{"formula": "SiH2OH* on Si-terminated t-MoSi2(112)", "xc": "rev-vdW-DF2", "shortest O-Si distance (adsorbate O, surface Si) [angstrom]": 1.82, "shortest Si-Mo distance (adsorbate Si, surface Mo) [angstrom]": 2.51, "minimum Si(ads)-Si(surf) bond distance [angstrom]": 2.65, "r(O–H) within the adsorbate [angstrom]": 0.98, "r(O–Si) within the adsorbate [angstrom]": 1.89, "r(Si–H) within the adsorbate [angstrom]": 1.50}
{"formula": "HCOOH adsorbed on bare CoSi2(111), ending in a Si-Co-Si trilayer", "case": "coverage 0.91 per nm², intact", "xc": "r2SCAN+rVV10", "remark": "at best metastable, as a reacted form is lower in r2SCAN+rVV10", "shortest adsorbate–surface O–Si distance [angstrom]": 1.84, "largest Δr(O–H) upon adsorption [angstrom]": 0.068, "largest Δr(C–O) upon adsorption [angstrom]": -0.067, "largest Δr(C–H) upon adsorption [angstrom]": -0.007}
{"formula": "N2O/NiSi(010), clean surface, Pnma setting (b shortest)", "case": "non-dissociative adsorption, θ = 0.89 nm⁻²", "xc": "rev-vdW-DF2", "remark": "may include a relaxation of the slab itself; the thin slab distorts; the surface is metastable, as it has a lower form; at best metastable, as a reacted form is lower in r2SCAN+rVV10; a bond of the surface opens", "shortest adsorbate–surface O–Si distance [angstrom]": 1.74}